Ti₂GeSi₃ (Aem2); PET-OMAD-S (machine-learned potential); formation energy: -0.43 eV/atom
copper monoxide (CuO) (P4₂/mmc); DFT (PBEsol); density of states within about 0.2 eV of the Fermi level: 0.546 states/eV per atom; mean Fermi velocity: 3.062 10⁵ m/s
Ti₄S₇Se (R3m), constrained to the Ge₄S₇Se lattice; TASK; computed band gap: 0.34 eV
B2 ScPt; DFT (r2SCAN); density of states within about 0.2 eV of the Fermi level: 0.550 states/eV per atom; mean Fermi velocity: 7.708 10⁵ m/s; shear modulus (Hill average): 44.78 GPa; Young's modulus (Hill average): 122.4 GPa; elastic constant C11: 195.8 GPa; elastic constant C12: 130.5 GPa
W₂V₂Ge₃Si₅ (Pm); DFT (PBEsol); formation energy: -0.33 eV/atom
Mn3Fe3GaGe (P4mm), +1.5% biaxial strain in the (001) plane; DFT (PBE); lattice constant a: 3.680 Å; lattice constant c: 7.217 Å; density: 8.066 g/cm³; mean distance to the nearest neighbour: 2.565 Å; shortest distance from Mn to its first shell of neighbours: 2.572 Å; longest distance from Mn to its first shell of neighbours: 2.602 Å
Sn3MgO4, sheet, -0.75% biaxial strain in its plane; PBE+D3(BJ) (remark: doubtful); ionization potential: 4.73 eV
SnTiS₂Te₂ (Pm); PBE+D3(BJ); density: 5.367 g/cm³; mean distance to the nearest neighbour: 2.568 Å; lattice constant a: 6.229 Å; lattice constant b: 3.608 Å; lattice constant c: 6.698 Å; β of the conventional cell: 92.75 °